First-principles data

ZrO₂ (polar orthorhombic Pca2₁) doped with Ga on 6.25% of the cation sublattice and charge-balanced by vacancies on 1.56% of O sites, (111) epitaxial film, biaxial strain of -1%, alloy modelled by one Zr₃₀Ga₂O₆₃ SQS, spatially uniform switching via a tetragonal structure / r2SCAN+rVV10 (remark: not checked against measurements; the polar phase is strongly distorted; the reversed state isn't stable) / energy barrier to the tetragonal phase: 3.0 meV per formula unit